monoclinic Hf2WAl2Ga in No. 12; HSE06; longitudinal speed of sound in a polycrystal: 5.237 km/s; transverse speed of sound in a polycrystal: 3.096 km/s; elastic Debye temperature: 394.6 K
orthorhombic Fr2Li2ZnHgSe4 in No. 21; PBEsol; longitudinal speed of sound in a polycrystal: 2.788 km/s; transverse speed of sound in a polycrystal: 1.635 km/s; elastic Debye temperature: 180.1 K
cubic ScIrCoIn in No. 216; PET-OMat-S (machine-learned potential); longitudinal speed of sound in a polycrystal: 4.735 km/s; transverse speed of sound in a polycrystal: 2.444 km/s; elastic Debye temperature: 322.4 K
triclinic Al7P4SbAs2 in No. 1; r2SCAN; longitudinal speed of sound in a polycrystal: 6.769 km/s; transverse speed of sound in a polycrystal: 3.873 km/s; elastic Debye temperature: 455.5 K
KNbO3 in Pm-3m; vdW-DF-cx; longitudinal speed of sound in a polycrystal: 8.607 km/s; transverse speed of sound in a polycrystal: 5.031 km/s; elastic Debye temperature: 705.4 K
cubic MnFeNiGa in No. 216; PET-OMat-S (machine-learned potential); longitudinal speed of sound in a polycrystal: 5.828 km/s; transverse speed of sound in a polycrystal: 3.110 km/s; elastic Debye temperature: 453.5 K
monoclinic Ga2Al2B2AsP5 in No. 5; PET-OMAD-S (machine-learned potential); longitudinal speed of sound in a polycrystal: 6.938 km/s; transverse speed of sound in a polycrystal: 3.900 km/s; elastic Debye temperature: 498.6 K
orthorhombic BaSrNi2Zn2Ge4 in No. 21; r2SCAN; longitudinal speed of sound in a polycrystal: 4.175 km/s; transverse speed of sound in a polycrystal: 2.273 km/s; elastic Debye temperature: 280.7 K
Hf2CoNi6 in C2/m; PBEsol; longitudinal speed of sound in a polycrystal: 5.358 km/s; transverse speed of sound in a polycrystal: 2.793 km/s; elastic Debye temperature: 403.4 K
monoclinic V2Pd5 in No. 15; PBEsol; longitudinal speed of sound in a polycrystal: 5.252 km/s; transverse speed of sound in a polycrystal: 2.460 km/s; elastic Debye temperature: 341.5 K
MgS in F-43m; rVV10; longitudinal speed of sound in a polycrystal: 6.426 km/s; transverse speed of sound in a polycrystal: 3.137 km/s; elastic Debye temperature: 369.0 K
ScHfIr2 in Immm; MACE-MPA-0 (machine-learned potential) (remark: doubtful: it relaxed to a cell whose proportions differ from the given one's by over 8%); longitudinal speed of sound in a polycrystal: 3.806 km/s; transverse speed of sound in a polycrystal: 1.437 km/s; elastic Debye temperature: 187.7 K
Ca2RuH6 in Fm-3m; PBEsol; longitudinal speed of sound in a polycrystal: 5.906 km/s; transverse speed of sound in a polycrystal: 3.574 km/s; elastic Debye temperature: 545.5 K
cubic MgSc2Zn in No. 225; PET-OMAD-S (machine-learned potential); longitudinal speed of sound in a polycrystal: 5.226 km/s; transverse speed of sound in a polycrystal: 2.895 km/s; elastic Debye temperature: 353.9 K
monoclinic K4NaLiB2P4 in No. 8; PBEsol; longitudinal speed of sound in a polycrystal: 4.454 km/s; transverse speed of sound in a polycrystal: 2.356 km/s; elastic Debye temperature: 267.9 K
monoclinic RbAgAu2Se2 in No. 12; PBEsol; longitudinal speed of sound in a polycrystal: 1.860 km/s; transverse speed of sound in a polycrystal: 1.036 km/s; elastic Debye temperature: 112.3 K